DFT results

Compound & Symmetry & Case & Theory & Remark & Result \\
\hline
cubic Ti$_{3}$Cu$_{2}$O & P4$_{1}$32 & (001) surface plane, film 6.6 angstroms in thickness & vdW-DF-cx & doubtful: it includes the strain energy of another functional's geometry & surface energy 2.6 J m-2 \\
Tl2RuCl2Br4(001) surface & C2/m & 5.8 Å slab & r²SCAN & - & max. atomic spin moment m$_{s}$ 1.422 Bohr magnetons \\
La5AgS8 & I-4 & neutral S vacancy (site 2 of 2), 28-atom cell, from the pure elements & optB88-vdW & doubtful: it includes the strain energy of another functional's geometry & E$_{f}$ 3.8 eV \\
KNa2P & Pmmn & (010) surface, 6.4 Å film & HSE12 & - & ionization energy 3.0 eV \\